DFT (PBEsol) run on alpha-Sn [Fd-3m] finished: DOS within ~0.2 eV of EF = 0.062 states/eV per atom
DFT (PBE) run on YGaAlN₃ [P2₁] finished: atomic volume = 13.1 Å³/atom
r2SCAN meta-GGA run on BaGaGeH [P3m1] finished: bulk modulus B = 49 GPa
PBE+U run on RbCrTa2O7 [Pmc21] finished: magnetic moment per atom = 0.27 μ_B/atom
PET-OMat-S (machine-learned potential) run on CdHgSnTe4 [I-4] finished: min. optical phonon freq. at Γ (imag. as negative) = 34.56 cm^-1
WC run on CuGaO₂ [R3̄m], on the lattice of CuAlO2 (remark: doubtful) finished: hole effective mass mh* harmonically averaged over directions = 0.828 m₀
DFT-LDA run on Ti3SiSe8 [C2/m] finished: atomic volume = 20.6 Å³/atom
WC run on SnO, isolated sheet, +1% uniaxial strain in its plane, at right angles to a shortest lattice vector finished: E_vac − E_CBM = 3.02 eV
DFT (PBE) run on SnSi₃O₈ [Fmm2] finished: average electron effective mass = 0.83 m₀
DFT (PBE) run on GeTiO4 [P-421m], -0.8% biaxial strain in the (001) plane finished: calculated bandgap energy = 1.45 eV
DFT (PBEsol) run on PbCaZrSnO6 [F-43m] (remark: doubtful) finished: average electron effective mass = 0.36 m₀
DFT (PBEsol) run on CoFe [Pmm2] finished: DOS within ~0.2 eV of EF = 0.880 states/eV per atom, spin polarization ratio near the Fermi energy = -63.97 %, largest single-site spin moment (m_max) = 2.655 Bohr magnetons; vs experimental value: CoFe (ordered CsCl type, Pm-3m): ordered moment 3.05 μB (for Fe, approximate)